First-principles data

At the r2SCAN meta-GGA level, Ir4O7Se (P1) (two solute atoms far from each other) shows a shortest Se···Se pair distance d_min of 3.218 Å. According to r2SCAN+rVV10, Bi10Ge3Se2Te21 (P3) (two solute atoms far from each other) has a shortest Se···Se pair distance d_min of 6.191 Å. At the HSE06 hybrid DFT level, CuS6SeSnY3 (P1) (middle one of the dopant pairs) shows a shortest Se···Se pair distance d_min of 5.031 Å.